Formula & Space group & Theory & Remark & Electron band mass [m₀] \\
\hline
Rb3Ag3Sb2 & R-3m & DFT-HSE06 & - & 0.34 \\
Li$_3$YAs$_2$ & P$\bar{3}$m1, No. 164 & vdW-DF2 & - & 0.36 \\
Na$_4$Au$_2$PSb & Amm2, No. 38 & MS1 & doubtful & 0.15 \\
K2CaPbBr6 & R3 & DFT-r2SCAN & doubtful & 0.85 \\
Sr$_2$ZnO$_2$Cl$_2$ & I4/mmm, No. 139 & DFT-r2SCAN & - & 0.40 \\
Be5MgS4Te2 & P3m1 & DFT-PBEsol & - & 0.61 \\
NaTaF$_6$ & P4$_2$/mcm, No. 132 & DFT-PBEsol & doubtful & 6.36 \\
K$_2$RbPS$_4$ & I$\bar{4}$2m, No. 121 & DFT-r2SCAN & - & 0.82 \\